Relaxed structures from a DFT study of Co on Ga's site in Ga3AlAs4 (P-43m)

They can include metastable forms and reference structures, such as a clean host or a free molecule. Learned potentials proposed many of the starting structures, and made any amorphous part.

A periodic cell (Al12As48CoGa35, charge -1, atomic moments summing to 2.6 μB), relaxed in r2SCAN:
96
Lattice="5.6712 11.3425 5.6712 5.6712 5.6712 -11.3425 -5.6712 11.3425 -5.6712" pbc="T T T"
As 1.376 18.464 -15.568
Ga 2.832 11.342 -14.17
Ga 0.002 14.185 -14.175
As 1.423 15.601 -12.758
As 4.245 18.423 -12.756
Al -0.022 17.021 -11.361
Ga 2.807 19.875 -11.377
Ga 2.868 8.533 -11.312
Al 0.008 11.335 -11.343
Al 5.646 11.313 -11.319
Ga 2.833 14.169 -11.345
Al 5.664 17.008 -11.345
Al 5.665 22.678 -11.339
As 4.31 9.879 -9.872
As 1.414 12.756 -9.923
As -1.417 15.598 -9.925
As 4.252 15.591 -9.923
As 1.416 18.428 -9.944
As 7.081 18.428 -9.929
As 4.246 21.257 -9.932
Ga 2.858 5.693 -8.479
Ga 0.015 8.505 -8.506
Co 5.674 8.481 -8.505
Ga -2.83 11.339 -8.499
Ga 2.861 11.319 -8.539
Ga 8.48 11.316 -8.479
Ga -0.004 14.174 -8.51
Ga 5.671 14.161 -8.505
Ga 2.832 17.018 -8.514
Ga 8.508 17.015 -8.501
Ga 5.671 19.853 -8.505
Ga 2.839 22.685 -8.513
As 4.297 7.119 -7.118
As 1.429 9.931 -7.091
As 7.032 9.884 -7.139
As 4.253 12.746 -7.085
As -1.41 12.758 -7.084
As 1.416 15.598 -7.093
As 7.088 15.591 -7.09
As 4.259 18.425 -7.087
As 9.925 18.425 -7.076
As 1.413 21.267 -7.098
As 7.094 21.257 -7.083
As 4.258 24.1 -7.084
Ga 2.833 2.836 -5.67
Al 0.005 5.661 -5.665
Ga -2.831 8.506 -5.67
Ga 2.854 8.475 -5.696
Al 0.002 11.328 -5.675
Al 5.694 11.315 -5.691
Ga -2.854 14.144 -5.652
Ga 2.834 14.168 -5.677
Ga 8.513 14.17 -5.666
Al -0.008 17.001 -5.671
Al 5.679 17.01 -5.666
Ga 2.835 19.846 -5.675
Al -5.65 11.353 -5.65
As 1.415 7.089 -4.257
As 4.248 9.926 -4.266
As 1.409 12.757 -4.257
As 7.077 12.757 -4.258
As -1.431 15.599 -4.258
As 4.248 15.596 -4.258
As 9.92 15.602 -4.254
As 1.413 18.425 -4.262
As 7.096 18.429 -4.261
As 4.255 21.266 -4.255
As -1.416 9.925 -4.25
Ga 5.668 8.5 -2.852
Ga -2.858 11.359 -2.864
Ga 0.002 2.831 -2.818
Ga 2.829 5.665 -2.834
Ga -0.001 8.5 -2.836
Ga 2.836 11.333 -2.841
Ga -0.017 14.17 -2.838
Ga 5.668 14.174 -2.834
Ga 2.837 17.012 -2.831
Ga 0.002 19.843 -2.832
As 1.42 4.257 -1.406
As -1.408 7.082 -1.413
As 4.256 7.086 -1.419
As 1.416 9.924 -1.417
As 4.253 12.752 -1.414
As 1.41 15.593 -1.421
As 7.087 15.598 -1.425
As -1.416 18.424 -1.422
As 4.264 18.428 -1.413
As 1.413 21.267 -1.417
Ga 2.83 8.495 0.005
Al 5.674 11.334 0.003
Ga 2.834 14.175 0.003
As 1.413 7.074 1.412
As 4.251 9.923 1.417
As 7.086 12.757 1.419
As 4.253 15.594 1.424
As 1.413 18.431 1.413

A periodic cell (Al6As24CoGa17, net moment 2 μB), relaxed in HSE06:
48
Lattice="-5.6712 -5.6712 5.6712 -5.6712 5.6712 5.6712 -5.6712 0 -11.3425" pbc="T T T"
As -7.076 -1.39 -9.922
Ga -8.492 0.038 -8.51
As -9.899 -1.415 -7.083
As -7.1 1.488 -7.077
Al -11.33 -5.627 -5.658
Ga -8.468 -2.855 -5.697
Al -11.347 -0.039 -5.656
Al -5.655 0.041 -5.685
Ga -8.544 2.837 -5.646
As -9.918 -4.184 -4.252
As -7.073 -1.41 -4.277
As -9.947 1.397 -4.236
Co -11.336 -2.833 -2.836
Ga -14.164 -0.038 -2.839
Ga -8.524 -0.045 -2.841
Ga -2.826 -0.004 -2.834
Ga -11.342 2.848 -2.834
Ga -5.691 2.827 -2.841
As -7.078 -4.248 -1.413
As -9.932 -1.482 -1.396
As -4.246 -1.417 -1.412
As -12.735 1.396 -1.439
As -7.106 1.393 -1.425
As -9.923 4.28 -1.428
Ga -8.482 -2.835 0.022
Al -11.339 -0.031 -0.007
Al -5.675 -0.005 0.001
Ga -8.511 2.839 -0.015
As -9.914 -4.249 1.429
As -12.777 -1.417 1.422
As -7.077 -1.415 1.432
As -9.924 1.41 1.4
As -4.262 1.42 1.405
As -7.085 4.247 1.413
Ga -5.649 -2.834 2.837
Ga -14.184 0.041 2.82
Ga -8.509 0.003 2.836
Ga -11.329 2.838 2.831
Ga -5.676 2.828 2.842
As -7.083 -4.244 4.25
As -9.94 -1.419 4.241
As -7.087 1.405 4.274
As -4.273 4.26 4.266
Ga -8.525 -2.833 5.647
Al -11.338 0.002 5.671
Ga -8.498 2.84 5.686
As -7.097 -1.485 7.093
As -9.909 1.403 7.097

A periodic cell (Al6As24CoGa17, charge -1, net moment 3 μB), relaxed in HSE06:
48
Lattice="-5.6712 -5.6712 5.6712 -5.6712 5.6712 5.6712 -5.6712 0 -11.3425" pbc="T T T"
Ga -8.491 0.003 -8.473
As -9.927 -1.42 -7.073
As -7.062 1.431 -7.106
Ga -8.516 -2.869 -5.661
Al -5.701 0.002 -5.678
Ga -8.494 2.802 -5.683
As -9.927 1.411 -4.251
As -4.251 1.41 -4.268
As -9.949 -4.237 -4.235
As -12.733 -1.434 -4.238
As -7.096 -1.423 -4.249
Co -11.341 -2.834 -2.833
Ga -5.682 -2.835 -2.828
Ga -8.521 -0.013 -2.813
Ga -2.834 0.006 -2.836
Ga -11.34 2.835 -2.835
As -7.102 -4.259 -1.415
As -15.584 -1.422 -1.422
As -9.949 -1.432 -1.433
As -4.254 -1.413 -1.411
As -12.753 1.411 -1.42
As -7.08 1.422 -1.42
As -9.924 4.263 -1.414
Ga -8.521 -2.807 -0.014
Al -16.98 0.003 0.009
Al -11.32 -0.008 -0.011
Al -5.668 0.01 0.007
Ga -8.508 2.836 -0.004
As -12.754 -1.421 1.404
As -7.081 -1.415 1.421
As -1.414 -1.409 1.414
As -9.928 1.424 1.424
As -4.234 1.413 1.415
As -7.084 4.259 1.412
Ga -11.337 -2.835 2.821
Ga -14.19 0.005 2.8
Ga -8.504 0.005 2.835
Ga -5.656 2.837 2.827
Ga -5.672 -2.834 2.85
As -7.08 1.425 4.248
As -7.086 -4.262 4.267
As -9.928 -1.414 4.25
Ga -8.488 -2.807 5.682
Al -11.342 0.01 5.665
Al -5.691 -0.008 5.684
Ga -8.502 2.835 5.675
As -9.93 1.422 7.093
Ga -8.487 -0.013 8.482

A periodic cell (Al6As24CoGa17, charge -2, net moment 2 μB), relaxed in HSE06:
48
Lattice="-5.6712 -5.6712 5.6712 -5.6712 5.6712 5.6712 -5.6712 0 -11.3425" pbc="T T T"
As -7.078 -1.389 -9.923
Ga -8.491 0.017 -8.446
As -9.932 -1.42 -7.07
As -7.077 1.448 -7.084
Ga -8.505 -2.882 -5.674
Al -5.725 0.014 -5.671
Ga -8.504 2.787 -5.671
As -9.929 -4.224 -4.259
As -12.665 -1.483 -4.184
As -7.105 -1.424 -4.242
As -9.936 1.406 -4.238
Co -11.338 -2.961 -2.838
Ga -5.692 -2.833 -2.825
Ga -8.552 -0.039 -2.781
Ga -2.834 0.016 -2.835
Ga -11.34 2.833 -2.835
As -10.014 -1.482 -1.488
As -7.112 -4.254 -1.41
As -15.575 -1.422 -1.428
As -4.257 -1.406 -1.409
As -12.744 1.406 -1.433
As -7.087 1.428 -1.422
As -9.932 4.284 -1.418
Ga -8.549 -2.766 -0.04
Al -16.957 0.013 0.002
Al -11.3 -0.026 -0.037
Al -5.672 0.023 0.012
Ga -8.517 2.85 -0.01
As -9.916 -4.253 1.398
As -12.748 -1.421 1.398
As -7.086 -1.41 1.422
As -9.936 1.43 1.419
As -4.226 1.418 1.41
As -7.081 4.264 1.411
Ga -11.338 -2.833 2.818
Ga -14.19 0.016 2.775
Ga -8.505 0.021 2.837
Ga -5.645 2.839 2.826
Ga -5.673 -2.833 2.853
As -7.093 -4.254 4.274
As -9.925 -1.41 4.251
As -7.072 1.43 4.253
Ga -8.46 -2.766 5.711
Al -11.339 0.023 5.662
Al -5.709 -0.026 5.709
Ga -8.494 2.85 5.68
As -9.922 1.427 7.094
Ga -8.456 -0.04 8.451

A periodic cell (Al6As24CoGa17, charge +2), relaxed in HSE06:
48
Lattice="-5.6712 -5.6712 5.6712 -5.6712 5.6712 5.6712 -5.6712 0 -11.3425" pbc="T T T"
As -7.033 1.52 -7.18
Ga -8.524 -2.772 -5.677
Al -11.313 -0.011 -5.655
Al -5.622 0.039 -5.699
Ga -8.508 2.898 -5.664
As -7.082 -1.382 -4.288
As -9.922 1.429 -4.272
As -4.265 1.432 -4.234
As -10.021 -4.129 -4.141
As -12.677 -1.525 -4.144
Ga -8.51 0.007 -2.89
Co -11.363 -2.833 -2.819
Ga -14.186 0.001 -2.779
Ga -2.844 -0.015 -2.837
Ga -11.351 2.846 -2.835
Ga -5.689 2.835 -2.809
As -10.023 -1.523 -1.523
As -15.624 -1.379 -1.377
As -4.263 -1.425 -1.422
As -12.783 1.435 -1.396
As -7.119 1.391 -1.417
As -9.93 4.242 -1.408
Ga -8.507 -2.891 -0.007
Al -11.394 -0.012 -0.017
Al -5.686 -0.015 -0.011
Al -0.067 0.041 0.033
Ga -8.506 2.82 0.011
As -12.778 -1.384 1.443
As -7.117 -1.422 1.393
As -9.927 1.376 1.39
As -4.295 1.424 1.424
As -7.094 4.244 1.424
Ga -5.669 -2.841 2.807
Ga -8.513 -0.018 2.835
Ga -2.831 0.017 2.776
Ga -11.332 2.835 2.797
Ga -14.206 0.023 2.896
Ga -5.696 2.838 2.873
As -7.094 -4.239 4.237
As -4.26 -1.39 4.236
As -12.734 1.423 4.245
As -9.916 -1.418 4.276
As -7.099 1.379 4.28
Ga -8.521 -2.886 5.675
Al -11.347 -0.014 5.684
Ga -8.524 2.819 5.658
As -9.908 1.389 7.088
As -7.102 4.241 7.082

A periodic cell (Al6As24CoGa17, charge +2), relaxed in HSE06:
48
Lattice="-5.6712 -5.6712 5.6712 -5.6712 5.6712 5.6712 -5.6712 0 -11.3425" pbc="T T T"
As -7.113 1.447 -7.097
As -9.946 4.275 -7.062
Ga -8.498 -2.803 -5.691
Al -11.331 -0.004 -5.668
Al -5.638 0.024 -5.682
Ga -8.535 2.866 -5.651
As -7.088 -1.4 -4.274
As -9.928 -4.212 -4.233
As -12.769 -1.447 -4.23
As -9.944 1.414 -4.246
Ga -8.5 0.007 -2.867
Co -11.356 -2.832 -2.828
Ga -14.201 0.005 -2.805
Ga -2.844 -0.01 -2.836
Ga -5.678 2.831 -2.824
Ga -11.352 2.852 -2.833
As -9.935 -1.447 -1.437
As -4.257 -1.421 -1.421
As -12.762 1.415 -1.418
As -7.104 1.412 -1.416
As -9.929 4.257 -1.413
Ga -8.497 -2.868 0.011
Al -11.373 -0.005 0
Al -5.68 -0.009 -0.014
Al -0.053 0.027 0.016
Ga -8.511 2.829 0.003
As -9.93 -4.244 1.427
As -12.772 -1.41 1.427
As -7.095 -1.408 1.408
As -1.433 -1.416 1.416
As -9.92 1.401 1.408
As -4.285 1.423 1.419
As -7.1 4.248 1.426
Ga -5.678 -2.843 2.822
Ga -8.515 -0.016 2.835
Ga -2.846 0.008 2.798
Ga -11.339 2.833 2.82
Ga -14.186 0.009 2.874
Ga -5.692 2.836 2.852
As -7.101 -4.241 4.247
As -4.265 -1.41 4.25
As -9.937 -1.408 4.264
As -12.746 1.424 4.255
As -7.105 1.4 4.263
Ga -8.534 -2.866 5.661
Al -11.355 -0.011 5.686
Ga -8.519 2.826 5.666
As -9.927 1.41 7.084

A periodic cell (Al6As24CoGa17, charge -4), relaxed in HSE06:
48
Lattice="-5.6712 -5.6712 5.6712 -5.6712 5.6712 5.6712 -5.6712 0 -11.3425" pbc="T T T"
As -7.086 -1.396 -9.92
Ga -8.463 0.024 -8.393
As -6.93 1.516 -7.23
As -9.889 4.225 -7.102
As -9.934 -1.451 -7.046
Ga -8.447 2.699 -5.76
Al -5.778 0.008 -5.709
Ga -8.583 -2.969 -5.606
As -7.146 -1.445 -4.257
As -9.931 1.379 -4.262
As -4.267 1.395 -4.297
As -10.097 -4.158 -4.135
As -12.618 -1.556 -4.144
Co -11.348 -2.845 -2.849
Ga -5.729 -2.839 -2.833
Ga -8.595 -0.079 -2.763
Ga -2.849 0.013 -2.844
Ga -11.35 2.79 -2.845
As -10.088 -1.558 -1.545
As -7.154 -4.271 -1.43
As -4.28 -1.407 -1.414
As -12.77 1.381 -1.432
As -7.09 1.434 -1.433
As -9.949 4.278 -1.436
Ga -8.584 -2.755 -0.07
Al -11.3 -0.06 -0.074
Al -16.93 0.006 0.022
Al -5.681 0.036 0.019
Ga -8.533 2.852 -0.025
As -12.767 -1.452 1.35
As -7.098 -1.401 1.427
As -9.958 1.431 1.409
As -4.209 1.402 1.412
As -7.09 4.263 1.398
Ga -14.241 0.021 2.702
Ga -11.347 -2.825 2.789
Ga -8.517 0.043 2.832
Ga -5.638 2.833 2.814
Ga -5.691 -2.826 2.865
As -9.941 -1.401 4.231
As -7.097 -4.28 4.28
As -7.073 1.436 4.252
Al -11.357 0.033 5.639
Ga -8.446 -2.756 5.72
Al -5.729 -0.065 5.726
Ga -8.505 2.855 5.679
As -9.947 1.435 7.087
Ga -8.442 -0.077 8.415

A periodic cell (Al6As24CoGa17, charge -4), relaxed in HSE06:
48
Lattice="-5.6712 -5.6712 5.6712 -5.6712 5.6712 5.6712 -5.6712 0 -11.3425" pbc="T T T"
Ga -8.486 0.019 -8.444
As -9.939 -1.415 -7.06
As -7.034 1.474 -7.144
Ga -8.517 -2.895 -5.68
Al -5.748 0.012 -5.694
Ga -8.502 2.755 -5.707
Al -11.318 5.65 -5.689
As -9.937 -4.281 -4.293
As -7.121 -1.427 -4.252
As -9.94 1.394 -4.253
As -4.272 1.404 -4.279
As -12.707 -1.481 -4.196
Co -11.267 -2.9 -2.893
Ga -5.679 2.832 -2.86
Ga -5.703 -2.836 -2.832
Ga -8.564 -0.045 -2.787
Ga -2.848 0.011 -2.846
Ga -11.349 2.815 -2.85
As -7.133 -4.258 -1.426
As -10.016 -1.457 -1.444
As -4.276 -1.407 -1.414
As -12.76 1.395 -1.442
As -7.098 1.417 -1.427
As -9.958 4.271 -1.423
Ga -8.559 -2.784 -0.032
Al -11.327 -0.015 -0.018
Al -5.683 0.011 0.007
Ga -8.533 2.843 -0.017
As -12.771 -1.439 1.39
As -7.09 -1.428 1.416
As -1.424 -1.404 1.417
As -9.948 1.424 1.418
As -4.234 1.4 1.404
As -7.094 4.26 1.402
Ga -5.669 -2.829 2.85
Ga -14.205 -0.01 2.776
Ga -8.518 -0.001 2.831
Ga -5.667 2.814 2.807
As -9.947 -1.423 4.248
As -4.261 4.224 4.231
As -7.096 -4.258 4.257
As -7.087 1.414 4.25
Al -11.364 0.013 5.647
Ga -8.48 -2.783 5.696
Al -5.728 -0.032 5.708
Ga -8.512 2.837 5.671
As -9.949 1.414 7.081
Ga -8.489 -0.043 8.447

A periodic cell (Al6As24CoGa17, charge -3, net moment 1 μB), relaxed in HSE06 with forces of up to 0.11 eV/Å left:
48
Lattice="-5.6712 -5.6712 5.6712 -5.6712 5.6712 5.6712 -5.6712 0 -11.3425" pbc="T T T"
As -7.085 -1.398 -9.913
Ga -8.478 0.038 -8.44
As -9.924 -1.415 -7.066
As -7.026 1.475 -7.118
As -9.91 4.23 -7.098
Ga -8.509 -2.895 -5.672
Al -5.723 0.021 -5.676
Ga -8.488 2.752 -5.688
As -9.92 -4.279 -4.289
As -12.692 -1.469 -4.192
As -7.112 -1.421 -4.246
As -9.929 1.4 -4.24
Co -11.266 -2.911 -2.887
Ga -5.696 -2.818 -2.821
Ga -8.55 -0.033 -2.769
Ga -2.832 0.001 -2.834
Ga -11.335 2.814 -2.838
As -7.116 -4.253 -1.41
As -10.013 -1.459 -1.444
As -4.264 -1.393 -1.402
As -12.751 1.407 -1.433
As -7.09 1.437 -1.421
As -9.933 4.275 -1.419
Ga -8.546 -2.763 -0.03
Al -16.982 -0.011 -0.015
Al -11.313 -0.009 -0.011
Al -5.68 0.014 0.012
Ga -8.526 2.855 -0.001
As -9.912 -4.263 1.397
As -12.749 -1.44 1.401
As -7.085 -1.403 1.431
As -9.945 1.431 1.432
As -4.229 1.407 1.403
As -7.082 4.27 1.411
Ga -11.328 -2.832 2.816
Ga -14.179 0.006 2.784
Ga -8.51 0.006 2.841
Ga -5.647 2.835 2.819
Ga -5.671 -2.816 2.86
As -7.092 -4.254 4.274
As -9.936 -1.401 4.254
As -7.076 1.425 4.252
Ga -8.471 -2.762 5.709
Al -11.343 0.018 5.668
Al -5.718 -0.022 5.704
Ga -8.496 2.858 5.679
As -9.928 1.437 7.098
Ga -8.479 -0.034 8.454

A periodic cell (Al6As24CoGa17, net moment 4 μB), relaxed in HSE06 with forces of up to 0.11 eV/Å left:
48
Lattice="-5.6712 -5.6712 5.6712 -5.6712 5.6712 5.6712 -5.6712 0 -11.3425" pbc="T T T"
Ga -8.509 -0.001 -8.5
As -9.927 -1.423 -7.08
As -7.082 1.443 -7.124
Al -11.343 -5.651 -5.65
Ga -8.502 -2.841 -5.668
Al -11.337 -0.014 -5.653
Al -5.665 0.018 -5.69
Ga -8.508 2.83 -5.676
As -7.081 -1.405 -4.267
As -9.933 -4.222 -4.213
As -12.748 -1.442 -4.214
As -9.924 1.414 -4.249
Co -11.341 -2.839 -2.83
Ga -8.498 0.002 -2.835
Ga -2.833 -0.001 -2.836
Ga -11.341 2.841 -2.835
As -9.933 -1.439 -1.454
As -15.602 -1.403 -1.403
As -4.253 -1.419 -1.418
As -12.757 1.415 -1.421
As -7.085 1.422 -1.419
As -9.918 4.261 -1.419
Ga -8.503 -2.837 -0.014
Al -11.344 -0.012 -0.016
Al -5.675 -0.001 -0.005
Ga -8.507 2.834 0.001
As -9.918 -4.251 1.411
As -12.754 -1.423 1.41
As -7.09 -1.417 1.412
As -1.42 -1.41 1.418
As -9.925 1.408 1.411
As -4.258 1.407 1.413
As -7.084 4.251 1.42
Ga -11.335 -2.837 2.834
Ga -5.674 -2.838 2.836
Ga -14.172 0.001 2.826
Ga -8.504 -0.001 2.836
Ga -11.345 2.835 2.827
Ga -5.662 2.834 2.843
As -7.091 -4.252 4.26
As -9.919 -1.416 4.258
As -12.75 1.408 4.255
As -7.081 1.408 4.261
Ga -8.505 -2.836 5.683
Al -11.336 -0.001 5.676
Ga -8.502 2.833 5.669
As -9.925 1.421 7.089
Ga -8.511 0.001 8.506

A periodic cell (Al6As24CoGa17, net moment 2 μB), relaxed in HSE06 with forces of up to 0.12 eV/Å left:
48
Lattice="-5.6712 -5.6712 5.6712 -5.6712 5.6712 5.6712 -5.6712 0 -11.3425" pbc="T T T"
As -7.083 -1.413 -9.927
Ga -8.508 -0.019 -8.49
As -9.93 -1.433 -7.078
As -7.101 1.445 -7.145
As -9.924 4.243 -7.077
Ga -8.518 -2.863 -5.659
Al -5.694 0.02 -5.705
Ga -8.494 2.813 -5.681
Al -11.318 -0.009 -5.648
As -7.092 -1.413 -4.268
As -9.943 -4.234 -4.226
As -12.75 -1.404 -4.203
As -9.919 1.43 -4.245
Co -11.328 -2.847 -2.83
Ga -5.684 -2.831 -2.841
Ga -14.184 0.011 -2.807
Ga -8.492 0.013 -2.84
Ga -2.836 0 -2.839
Ga -11.338 2.842 -2.832
As -9.956 -1.382 -1.469
As -4.254 -1.42 -1.42
As -12.749 1.431 -1.411
As -7.073 1.426 -1.417
As -9.923 4.269 -1.418
Ga -8.532 -2.827 -0.044
Al -16.987 0.002 0.02
Al -11.336 0.006 -0.005
Al -5.669 -0.002 0
Ga -8.507 2.838 -0.004
As -9.924 -4.257 1.396
As -12.741 -1.426 1.408
As -7.1 -1.421 1.403
As -9.923 1.426 1.424
As -4.255 1.4 1.426
As -7.082 4.251 1.422
Ga -11.325 -2.839 2.83
Ga -5.677 -2.841 2.836
Ga -14.183 -0.006 2.802
Ga -8.504 0 2.835
Ga -5.664 2.829 2.843
As -12.767 1.406 4.245
As -7.076 -4.265 4.264
As -9.902 -1.421 4.276
As -7.082 1.404 4.271
Ga -8.483 -2.857 5.704
Al -11.347 0.002 5.669
Ga -8.503 2.836 5.675
As -9.924 1.413 7.089

A periodic cell (Al6As24CoGa17, charge +1, net moment 3 μB), relaxed in HSE06:
48
Lattice="-5.6712 -5.6712 5.6712 -5.6712 5.6712 5.6712 -5.6712 0 -11.3425" pbc="T T T"
As -7.079 -1.393 -9.92
As -9.902 -1.407 -7.086
As -7.118 1.51 -7.078
Al -11.36 -5.616 -5.651
Ga -8.451 -2.825 -5.713
Al -11.336 -0.037 -5.659
Al -5.631 0.051 -5.692
Ga -8.558 2.865 -5.631
As -7.066 -1.396 -4.285
As -9.891 -4.165 -4.24
As -9.953 1.397 -4.238
Ga -8.511 -0.03 -2.869
Co -11.342 -2.844 -2.842
Ga -14.176 -0.02 -2.817
Ga -2.826 -0.007 -2.833
Ga -5.69 2.825 -2.836
Ga -11.34 2.855 -2.834
As -9.921 -1.503 -1.409
As -4.239 -1.425 -1.414
As -12.733 1.4 -1.438
As -7.109 1.386 -1.424
As -9.921 4.275 -1.424
Ga -8.464 -2.857 0.031
Al -11.356 -0.034 -0.012
Al -5.673 -0.013 -0.007
Ga -8.513 2.829 -0.012
As -9.914 -4.246 1.432
As -12.776 -1.411 1.425
As -7.075 -1.418 1.428
As -9.923 1.393 1.396
As -4.276 1.42 1.407
As -7.093 4.239 1.415
Ga -5.646 -2.837 2.83
Ga -8.511 -0.011 2.834
Ga -2.829 0.037 2.805
Ga -11.321 2.837 2.825
Ga -14.169 0.033 2.856
Ga -5.684 2.832 2.851
As -7.085 -4.238 4.248
As -9.943 -1.421 4.244
As -12.734 1.42 4.261
As -7.09 1.39 4.271
Ga -8.542 -2.849 5.639
Al -11.337 -0.008 5.68
Ga -8.495 2.832 5.679
As -7.109 -1.496 7.101
As -9.905 1.399 7.094
As -9.949 -1.393 9.947

A periodic cell (Al6As24CoGa17, charge +1, net moment 5 μB), relaxed in HSE06:
48
Lattice="-5.6712 -5.6712 5.6712 -5.6712 5.6712 5.6712 -5.6712 0 -11.3425" pbc="T T T"
As -7.09 1.427 -7.097
Ga -8.495 -2.813 -5.68
Al -11.318 0.004 -5.671
Al -5.639 0.008 -5.678
Ga -8.515 2.859 -5.664
As -7.079 -1.406 -4.263
As -9.92 1.42 -4.253
As -9.932 -4.23 -4.233
As -12.754 -1.428 -4.247
Ga -8.492 0.009 -2.86
Co -11.345 -2.839 -2.829
Ga -14.186 0.007 -2.813
Ga -2.834 -0.011 -2.837
Ga -11.34 2.843 -2.835
Ga -5.666 2.835 -2.829
As -15.604 -1.404 -1.407
As -9.925 -1.425 -1.423
As -4.252 -1.419 -1.414
As -12.76 1.423 -1.417
As -7.089 1.413 -1.418
As -9.916 4.252 -1.416
Ga -8.492 -2.862 0.004
Al -11.363 0.005 0
Al -5.675 -0.006 -0.005
Al -0.026 0.011 0.009
Ga -8.503 2.827 0.002
As -9.92 -4.251 1.423
As -12.756 -1.415 1.419
As -7.092 -1.416 1.413
As -9.921 1.405 1.411
As -4.265 1.415 1.417
As -7.085 4.251 1.414
Ga -5.669 -2.839 2.828
Ga -8.504 -0.004 2.835
Ga -2.837 -0.003 2.811
Ga -11.333 2.835 2.829
Ga -5.676 2.836 2.841
Ga -14.172 -0.001 2.858
As -7.088 -4.252 4.247
As -9.917 -1.414 4.257
As -4.254 -1.417 4.255
As -12.743 1.414 4.253
As -7.085 1.405 4.26
Ga -8.516 -2.861 5.663
Al -11.336 -0.006 5.677
Ga -8.505 2.827 5.666
As -9.918 1.412 7.088
As -7.091 4.25 7.088

A periodic cell (Al6As24CoGa17, charge +1, net moment 1 μB), relaxed in HSE06:
48
Lattice="-5.6712 -5.6712 5.6712 -5.6712 5.6712 5.6712 -5.6712 0 -11.3425" pbc="T T T"
As -7.075 -1.399 -9.936
Ga -8.484 0.016 -8.52
As -9.913 -1.412 -7.091
As -7.121 1.499 -7.083
As -9.933 4.256 -7.073
Ga -8.483 -2.845 -5.702
Al -11.321 -0.023 -5.654
Al -5.659 0.035 -5.704
Al -11.317 -5.637 -5.647
Ga -8.534 2.856 -5.635
As -7.085 -1.409 -4.292
As -4.248 1.409 -4.253
As -9.91 -4.178 -4.231
As -12.775 -1.432 -4.208
As -9.943 1.415 -4.24
Ga -8.501 -0.011 -2.871
Co -11.331 -2.854 -2.839
Ga -5.676 -2.834 -2.849
Ga -14.194 0.01 -2.806
Ga -2.827 -0.009 -2.835
Ga -5.665 2.82 -2.834
Ga -11.34 2.855 -2.837
As -9.939 -1.423 -1.418
As -4.249 -1.43 -1.426
As -12.737 1.422 -1.435
As -7.099 1.401 -1.421
As -9.92 4.27 -1.421
Ga -8.501 -2.872 -0.009
Al -11.368 -0.003 0.003
Al -5.669 -0.013 -0.014
Ga -8.508 2.834 -0.007
As -12.753 -1.42 1.433
As -7.096 -1.417 1.404
As -9.919 1.408 1.411
As -4.263 1.401 1.412
As -7.082 4.236 1.425
Ga -5.671 -2.838 2.832
Ga -14.186 0.012 2.822
Ga -8.508 -0.011 2.837
Ga -5.661 2.825 2.846
As -12.75 1.405 4.244
As -7.074 -4.26 4.259
As -9.921 -1.423 4.268
As -7.085 1.396 4.269
Ga -8.503 -2.868 5.675
Al -11.346 -0.005 5.681
Ga -8.5 2.833 5.676
As -9.922 1.416 7.089

A periodic cell (Al6As24CoGa17, charge +2), relaxed in DD-RSH-CAM with forces of up to 0.11 eV/Å left:
48
Lattice="-5.6712 -5.6712 5.6712 -5.6712 5.6712 5.6712 -5.6712 0 -11.3425" pbc="T T T"
As -7.116 1.466 -7.194
Ga -8.513 -2.791 -5.666
Al -5.632 0.04 -5.731
Ga -8.519 2.885 -5.677
Al -11.347 -0.017 -5.633
As -7.081 -1.367 -4.289
As -9.94 1.441 -4.267
As -4.267 1.418 -4.265
As -9.948 -4.195 -4.155
As -12.752 -1.465 -4.133
Ga -8.493 0.046 -2.897
Co -11.341 -2.818 -2.799
Ga -14.195 0.041 -2.781
Ga -2.847 -0.008 -2.836
Ga -5.665 2.831 -2.828
Ga -11.352 2.865 -2.834
As -9.932 -1.412 -1.486
As -4.269 -1.423 -1.428
As -12.767 1.446 -1.4
As -7.096 1.419 -1.406
As -9.906 4.255 -1.421
Ga -8.512 -2.891 -0.031
Al -11.356 0.009 -0.014
Al -5.699 -0.036 -0.021
Al -0.057 0.038 0.045
Ga -8.51 2.824 0.021
As -12.741 -1.419 1.406
As -7.122 -1.43 1.389
As -1.447 -1.419 1.417
As -9.927 1.395 1.41
As -4.314 1.39 1.41
As -7.086 4.248 1.436
Ga -5.693 -2.858 2.823
Ga -14.173 -0.005 2.833
Ga -8.518 -0.02 2.837
Ga -2.872 -0.021 2.818
Ga -11.34 2.838 2.807
Ga -5.69 2.82 2.871
As -7.105 -4.25 4.266
As -9.91 -1.431 4.284
As -4.303 -1.426 4.264
As -12.725 1.397 4.254
As -7.096 1.375 4.274
Ga -8.517 2.824 5.646
Ga -8.52 -2.875 5.708
Al -11.337 -0.032 5.686
As -9.929 1.412 7.073
As -9.955 -1.367 9.951

A periodic cell (Al6As24CoGa17, net moment 2 μB), relaxed in DD-RSH-CAM with forces of up to 0.18 eV/Å left:
48
Lattice="-5.6712 -5.6712 5.6712 -5.6712 5.6712 5.6712 -5.6712 0 -11.3425" pbc="T T T"
As -7.068 -1.391 -9.928
Ga -8.491 0.014 -8.497
As -9.931 -1.415 -7.066
As -7.108 1.401 -7.014
Ga -8.491 -2.867 -5.684
Al -5.648 -0.003 -5.66
Ga -8.529 2.841 -5.658
As -9.903 -4.249 -4.258
As -7.085 -1.425 -4.264
As -9.957 1.401 -4.256
As -4.242 1.402 -4.242
Ga -8.527 -0.025 -2.857
Ga -5.679 2.822 -2.85
Co -11.341 -2.831 -2.837
Ga -5.662 -2.83 -2.819
Ga -2.816 -0.007 -2.827
Ga -11.344 2.843 -2.836
As -4.25 -1.409 -1.405
As -12.746 1.405 -1.439
As -7.095 1.396 -1.416
As -9.922 4.269 -1.429
As -9.906 -1.414 -1.343
Ga -8.486 -2.85 0.022
Al -16.98 0.02 0
Al -11.346 0.007 0.007
Al -5.669 -0.006 0.006
Ga -8.514 2.838 -0.015
As -12.754 -1.427 1.411
As -7.079 -1.415 1.428
As -9.932 1.426 1.414
As -4.25 1.414 1.402
As -7.08 4.251 1.402
Ga -5.661 -2.833 2.849
Ga -14.173 0.01 2.801
Ga -8.515 0.004 2.835
Ga -5.664 2.836 2.822
As -9.946 -1.421 4.241
As -7.085 1.431 4.237
As -7.08 -4.252 4.268
As -12.753 1.411 4.255
Ga -8.507 -2.812 5.66
Al -11.338 0.002 5.667
Al -5.712 -0.002 5.664
Ga -8.494 2.843 5.679
As -7.101 -1.412 7.071
As -9.935 1.428 7.084
Ga -8.5 -0.006 8.474
As -9.927 -1.413 9.911
